First-principles data

* α-gallium(III) nitride, F-Mg pair (F_{i}–Mg_{Ga}), charge -1, spin 1/2, about Cs symmetry, nucleus: Ga with 4 N at 1.94 to 1.95 Å, 4.15 Å from the atom with the most spin, mean of 2 alike: r2SCAN on HSE06 geometries (remark: the isotropic part lacks core polarization; in a test radical the isotropic part was over 25% off the all-electron value) Fermi contact term for ⁶⁹Ga -4.21 MHz, ⁶⁹Ga anisotropic hyperfine parameter b (A∥ = a + 2b) 1.82 MHz
* monoclinic gallium(III) oxide, vacancy-Hf pair (VGa–HfGa), charge -1, spin 1/2, on the Ga site with 4 O at a mean 1.84 Å and the Ga site with 4 O at a mean 1.84 Å, about Cs symmetry, nucleus: Ga with 4 O at 1.83 to 1.86 Å, 4.28 Å from the atom with the most spin: PBEsol on HSE06 geometries (remark: this charge is never the stable one; the isotropic part lacks core polarization) Fermi contact term for ⁶⁹Ga -7.12 MHz, ⁶⁹Ga anisotropic hyperfine parameter b (A∥ = a + 2b) 0.28 MHz